1. orthorhombic strontium gold germanide (SrAuGe2) (space group Cmcm): r2SCAN meta-GGA formation energy per atom -0.55 eV atom⁻¹
2. Sr3VN3 (space group Cmcm): DFT (PBEsol) formation energy per atom -1.01 eV atom⁻¹
3. monoclinic magnesium mercury selenide (Mg2HgSe3) (space group C2/m): DFT (PBEsol) formation energy per atom -0.83 eV atom⁻¹
4. Cu5Co2Ni5 (space group C2/m): r2SCAN meta-GGA formation energy per atom 0.08 eV atom⁻¹
5. tetragonal Ti2MnPt2CuSn2 (space group P-4m2): DFT (PBEsol) formation energy per atom -0.43 eV atom⁻¹
6. hexagonal CaGaAsO (space group P6_3mc): HSE06 hybrid DFT formation energy per atom -1.70 eV atom⁻¹
7. monoclinic Fe-Co-Ni compound FeCo3Ni (space group P2_1/m): r2SCAN+rVV10 (remark: doubtful: it includes the strain energy of another functional's geometry) formation energy per atom -0.03 eV atom⁻¹
8. tetragonal cadmium mercury oxide (CdHgO2) (space group I-42d): MS1 (remark: doubtful: it includes the strain energy of another functional's geometry) formation energy per atom -0.57 eV atom⁻¹
9. orthorhombic platinum nickel silicide (Pt6Ni5Si) (space group Cmmm): DFT (PBEsol) formation energy per atom -0.23 eV atom⁻¹
10. trigonal Sc2GeTe (space group P3m1): r2SCAN meta-GGA formation energy per atom -1.07 eV atom⁻¹
11. cubic niobium cobalt silicide (NbCo2Si) (space group Fm-3m): DFT-LDA formation energy per atom -0.43 eV atom⁻¹
12. Zr4N4BrClI2 (space group Ama2): PET-OMat-S+D3(BJ) (machine-learned potential) formation energy per atom -1.78 eV atom⁻¹
13. rhombohedral CdB2GeO6 (space group R-3): DFT-LDA (remark: doubtful: it includes the strain energy of another functional's geometry) formation energy per atom -2.25 eV atom⁻¹
14. Fe2CoSn (space group F-43m): MS1 (remark: doubtful: it includes the strain energy of another functional's geometry) formation energy per atom -0.08 eV atom⁻¹
15. tetragonal Sc-Pd-Cu compound Sc2PdCu (space group P4/mmm): PET-OMAD-S (machine-learned potential) formation energy per atom -0.59 eV atom⁻¹
16. orthorhombic Ta-V-Au compound TaV3Au8 (space group Immm): DFT (PBEsol) (remark: doubtful) formation energy per atom 0.01 eV atom⁻¹
17. tetragonal Ru-Fe-Cd compound RuFe3Cd4 (space group P4/mmm): PET-OMat-S (machine-learned potential) formation energy per atom 0.45 eV atom⁻¹
18. tetragonal Y-Pd-Zn compound Y3PdZn2 (space group P4/mmm): r2SCAN meta-GGA formation energy per atom -0.59 eV atom⁻¹
19. tetragonal Ca-Cu-Bi compound CaCuBi (space group P4/nmm): r2SCAN meta-GGA formation energy per atom -0.54 eV atom⁻¹
20. tetragonal Cu-Ag compound Cu3Ag (space group I4/mmm): AM05 formation energy per atom 0.10 eV atom⁻¹
21. Hf2Co3Si4 (space group P-3m1): AM05 formation energy per atom -0.47 eV atom⁻¹
22. rhombohedral Ca-Co-Pt compound Ca2CoPt3 (space group R-3m): DFT (PBEsol) (remark: not the ground state) formation energy per atom -0.70 eV atom⁻¹
23. monoclinic hafnium manganese telluride (Hf2MnTe4) (space group C2/m): r2SCAN meta-GGA formation energy per atom -0.81 eV atom⁻¹
24. rhombohedral Ca-Ir-Sn compound Ca2Ir3Sn (space group R-3m): rSCAN (remark: doubtful: it includes the strain energy of another functional's geometry) formation energy per atom -0.52 eV atom⁻¹
25. orthorhombic Ni-Pd-Ga compound Ni3Pd3Ga2 (space group Pmmm): MACE-MPA-0 (machine-learned potential) formation energy per atom -0.35 eV atom⁻¹
26. rhombohedral KNaBeGeCl6 (space group R3): HSE06 hybrid DFT formation energy per atom -1.49 eV atom⁻¹
27. triclinic cobalt silver antimonide (CoAg2Sb8) (space group P-1): HSE06 hybrid DFT (remark: doubtful: it includes the strain energy of another functional's geometry) formation energy per atom 0.13 eV atom⁻¹
28. UIr2 (space group Fd-3m): optPBE-vdW (remark: doubtful: it includes the strain energy of another functional's geometry) formation energy per atom -0.58 eV atom⁻¹
29. rhombohedral CuTeBiSe (space group R3m): r2SCAN meta-GGA formation energy per atom -0.08 eV atom⁻¹
30. tetragonal Nb-Co-Ir-Pd compound Nb2CoIrPd8 (space group P-4m2): DFT (PBEsol) (remark: doubtful) formation energy per atom 0.09 eV atom⁻¹
31. tetragonal potassium lanthanum rhenium nitride (K2LaReN4) (space group I-4): RPA@r2SCAN formation energy per atom -0.55 eV atom⁻¹
32. tetragonal Co-Fe-Al compound Co3FeAl4 (space group P4/mmm): r2SCAN meta-GGA (remark: doubtful: it includes the strain energy of another functional's geometry) formation energy per atom -0.44 eV atom⁻¹